1. Ba(OH)Br in Pnma, H vacancy: r2SCAN with HSE06 band edges transition level above valence band (+1/0) 0.77 eV, transition level below conduction band (+1/0) 4.98 eV, transition level above valence band (0/-1) 2.21 eV, transition level below conduction band (0/-1) 3.54 eV
2. monoclinic TaNbC(2 0 1̄) surface in C2/m, top layer Nb, then C: r2SCAN work function 4.38 eV
3. tetragonal VAuAl(0 0 1) surface in P4/nmm, top layer Au, then Al: r2SCAN tensile surface stress averaged over directions 0.0 N/m
4. tetragonal DyPS₄ in I4₁/acd, Li interstitial defect, optimal growth conditions for forming the defect: r2SCAN with HSE06 band edges (remark: further charges may be stable) formation energy with Fermi level in mid gap 0.53 eV
5. orthorhombic LiBa₃Ru₂O₉(0 1 0) surface in Cmcm, top layer Ba, then a half-occupied layer of Li₂O₂ and 4 O, from the bulk band edges: HSE06 ionization potential 4.86 eV
6. hexagonal Ti₃Se₄(112̄0) surface in P6₃/m, top layer a half-occupied layer of Se, then Ti: r2SCAN outer atoms move out from slab middle (Se) 0.14 Å
7. Cr3GaN in P-4m2, (100) surface, ending in CrGa over Cr2N: r2SCAN work function 4.32 eV
8. monoclinic ordered Hf₀.₅Ti₀.₅O₂ in P2/c, Dy substituting for Hf: r2SCAN with HSE06 band edges emission width at 300 K (electron capture at charge 0) 0.62 eV
9. trigonal BaIrSbO₆(101̄1) surface in P312, top layer 2 O, then Ir, from the bulk band edges: HSE06 ionization potential 6.68 eV
10. monoclinic Fe₁₀Si(1 1 2) surface in C2/m, top layer Fe₁₀Si, then Fe₁₀Si: r2SCAN surface energy 2.46 J/m2
11. ZnIn3AsTe4 in P1, (013) surface, ending in Te over ZnIn2AsTe, from the bulk band edges: r2SCAN+rVV10 ionization potential 5.42 eV
12. orthorhombic Hf₃GaN(0 1 0) surface in Cmcm, top layer a half-occupied layer of Ga, then 2 Hf: r2SCAN work function 4.93 eV